DFT results

1. magnesium zinc selenide MgZnSe₂ in R3m, rhombohedral: DFT-r2SCAN (remark: doubtful: it includes the strain energy of another functional's geometry) energy of formation -1.13 eV per atom
2. hafnium zirconium tantalum oxide HfZrTa₂O₈ in Pmmm, orthorhombic: DFT-r2SCAN energy of formation -3.21 eV per atom